{"formula": "rutile tantalum dioxide", "sg": "#136", "xc": "PBEsol", "density of states within about 0.2 eV of the Fermi energy [states/eV per atom]": 0.394}
{"formula": "GdYIr3Ga", "sg": "R3m", "case": "at 12 GPa", "xc": "PBEsol+U", "density of states within about 0.2 eV of the Fermi energy [states/eV per atom]": 0.527, "spin polarization near E_F [%]": 2.44, "largest on-site spin moment [μB]": 6.916}
{"formula": "BaPtP", "sg": "#187", "xc": "r²SCAN+SOC", "density of states within about 0.2 eV of the Fermi energy [states/eV per atom]": 0.607, "average band velocity magnitude at E_F [10⁵ m/s]": 4.530}
{"formula": "LaPt2In2B", "sg": "P4/mmm", "xc": "SOGGA", "density of states within about 0.2 eV of the Fermi energy [states/eV per atom]": 0.597}
{"formula": "NbCoMo4", "sg": "#35", "case": "+0.8% isotropic strain within the (001) plane", "xc": "SCAN", "density of states within about 0.2 eV of the Fermi energy [states/eV per atom]": 0.723}
{"formula": "Sr2Zn2GeSn", "sg": "P-6m2", "case": "on the lattice of Ba2Zn2GeSn", "xc": "LDA", "remark": "doubtful", "density of states within about 0.2 eV of the Fermi energy [states/eV per atom]": 0.292}
{"formula": "TaMoSSe3", "sg": "#156", "xc": "PBEsol", "density of states within about 0.2 eV of the Fermi energy [states/eV per atom]": 0.429}
{"formula": "ZrNi5As", "sg": "#123", "xc": "PBEsol", "density of states within about 0.2 eV of the Fermi energy [states/eV per atom]": 0.480, "arithmetic mean of the Voigt and Reuss shear moduli [GPa]": 54.34, "E_VRH [GPa]": 148.2, "elastic modulus C11 [GPa]": 237.9, "elastic modulus C12 [GPa]": 158.3, "elastic modulus C13 [GPa]": 151.0}
{"formula": "La2InGe", "sg": "#38", "xc": "AM05", "density of states within about 0.2 eV of the Fermi energy [states/eV per atom]": 1.023, "average band velocity magnitude at E_F [10⁵ m/s]": 2.259}
{"formula": "Ag", "sg": "Fm-3m", "case": "+1.5% biaxial strain in the (110) plane", "xc": "SCC-DFTB (tight binding)", "density of states within about 0.2 eV of the Fermi energy [states/eV per atom]": 0.339, "average band velocity magnitude at E_F [10⁵ m/s]": 11.66, "strain energy E_s [meV atom⁻¹]": 2.857, "mean biaxial stress (tension positive) [GPa]": 1.632}
{"formula": "Nb2Mn3Si", "sg": "#166", "xc": "PBEsol+SOC", "density of states within about 0.2 eV of the Fermi energy [states/eV per atom]": 0.975, "largest on-site spin moment [μB]": 1.148, "magnitude of the largest atomic orbital magnetic moment [μB]": 0.002}
{"formula": "Hf2ZrRuN4", "sg": "#99", "xc": "PBEsol", "density of states within about 0.2 eV of the Fermi energy [states/eV per atom]": 0.388}
{"formula": "Ti3Mo2Pt", "sg": "#123", "case": "under 6 GPa pressure", "xc": "TM", "density of states within about 0.2 eV of the Fermi energy [states/eV per atom]": 0.975}
{"formula": "Ti4NbC4", "sg": "#87", "xc": "r²SCAN", "density of states within about 0.2 eV of the Fermi energy [states/eV per atom]": 0.399}
{"formula": "RhPdCuAl", "sg": "#216", "case": "+1% isotropic strain within the (111) plane", "xc": "WC", "density of states within about 0.2 eV of the Fermi energy [states/eV per atom]": 0.283, "average band velocity magnitude at E_F [10⁵ m/s]": 6.207}
{"formula": "ReAg8", "sg": "#139", "case": "at the lattice parameters of RePt8", "xc": "vdW-DF2", "density of states within about 0.2 eV of the Fermi energy [states/eV per atom]": 0.644, "spin polarization near E_F [%]": -15.99, "largest on-site spin moment [μB]": 1.475}